crystal, symmetry, functional, remark, result
F8 H2 K1 Np1, "P-1, No. 2", r²SCAN+rVV10, -, Np-projected spin moment magnitude from a calculation with spin-orbit coupling 1.64 Bohr magnetons; net spin moment μ_S from a spin-orbit calculation 1.90 μB per formula unit
Bi1 Ca1 N1 Sr2, "P4/mmm, No. 123", HSE06, -, calculated direct band gap 0.64 eV; calculated band gap with SOC 0.21 eV; calculated min. direct gap (incl. SOC) 0.21 eV
Bi4 Cu1 Rh3 Sr2, "P-4m2, No. 115", r²SCAN+rVV10, -, interband part of Im ε(ω) at a photon energy of 3 eV 6.7; interband part of Im ε(ω) at a photon energy of 5 eV 8.5
Ir1 La2 Mg1 O6, "R-3, No. 148", r2SCAN, -, interband part of Im ε(ω) at a photon energy of 0.5 eV 10; interband part of Im ε(ω) at a photon energy of 0.75 eV 2.4; interband part of Im ε(ω) at a photon energy of 1 eV 0.29; interband part of Im ε(ω) at a photon energy of 1.25 eV 0.01; interband part of Im ε(ω) at a photon energy of 1.5 eV 0.00; interband part of Im ε(ω) at a photon energy of 2 eV 0.02
B1 yttrium bismuthide, -, r²SCAN+rVV10, -, single-crystal elastic constant C11 147 GPa; single-crystal elastic constant C12 17.5 GPa; single-crystal elastic constant C44 25.5 GPa
Cu1 Ga1 V2, "P4/mmm, No. 123", r²SCAN with spin–orbit coupling, -, magnetic anisotropy constant K 0.099 MJ/m³; magnetocrystalline energy 0.016 meV per magnetic atom
YRh12B6, R-3m, r2SCAN, -, unscreened plasma energy of the conduction electrons 3.19 eV; minimum unscreened ħω_p over polarizations 3.09 eV; first (lowest) plasmon energy 20.48 eV; Q_LSP (−ε′/ε″) at 633 nm 0.12; solar-weighted absorptance of an optically thick sample 38 %; daylight transmittance of a 10 nm film 18 %
B2 Ir2 La1, "Fddd, No. 70", r2SCAN, -, average interband ε₂ between 800 and 2500 nm 17
Au1 Fe1 Pt6, "P4/mmm, No. 123", r2SCAN, "metallic, and in good metals electrons carry most of the heat", K/G 3.66; longitudinal wave velocity 4.11 km s⁻¹; S-wave velocity V_S 1.84 km s⁻¹; mean sound velocity v_m 2.08 km s⁻¹; Debye temperature 249 K; minimum lattice contribution to the thermal conductivity 0.71 W/m-K
Cu1 Hf4 Ru3, "Pmmm, No. 47", r2SCAN, -, B_0 188 GPa
Br6 Cu2 V1, "C2/c, No. 15", r²SCAN+U+rVV10, -, saturation magnetisation μ_0M_s 0.049 T; spin polarization at the Fermi level 100 %
F5 H8 N2 V1, "Pnma, No. 62", r²SCAN+U+rVV10, -, average Bader volume per N atom 14.6 Å³; average Bader volume per H atom 2.4 Å³; average Bader volume per V atom 7.8 Å³; average Bader volume per F atom 14.5 Å³
CoNi2, Pnma, r2SCAN, -, shear modulus G 106 GPa; modulus of elasticity in tension 275 GPa; Poisson ratio 0.29; mass density 9.22 g/cm^3; bulk modulus (K) 223 GPa; A^U 1.3
SrEuMnO4, I4mm, r²SCAN+U, -, magnetic moment per atom 0.4 Bohr magnetons per atom
Se4 Si1 Sr2, "Ama2, No. 40", r²SCAN+rVV10, -, dE_g/dP -13.4 meV/GPa; calculated volume deformation potential of the band gap a_V 0.46 eV; calculated direct-gap volume deformation potential a_V 0.46 eV; bulk modulus (K) 34.2 GPa
Ag2 Ba2 Mg15, "R-3m, No. 166", r2SCAN, -, interband part of Im ε(ω) at a photon energy of 0.5 eV 113; interband part of Im ε(ω) at a photon energy of 0.75 eV 65; interband part of Im ε(ω) at a photon energy of 1 eV 39; interband part of Im ε(ω) at a photon energy of 1.25 eV 27; interband part of Im ε(ω) at a photon energy of 1.5 eV 27; interband part of Im ε(ω) at a photon energy of 2 eV 16